r2SCAN predicts that a Hg atom occupying a Tl lattice site (Hg_Tl) in Cs2TlAs (P21/m) (with 12.5% mercury) has a lattice constant a of 8.264 Å, a lattice constant b of 5.077 Å, a lattice constant c of 8.517 Å, a mean distance from the doped site to its 3 nearest neighbours of 2.951 Å and a change in volume per atom of -0.009 %.
r2SCAN predicts that a Ba atom occupying a Rb lattice site (Ba_Rb) in RbKCa2Sb2 (P4mm) (sublattice concentration 1/4) (remark: doubtful: the moment doesn't fit the electron count, so bands are partly filled on this k-mesh) has a net spin moment of the cell of 0.779 μB and a largest spin moment on one atom of 0.020 μB.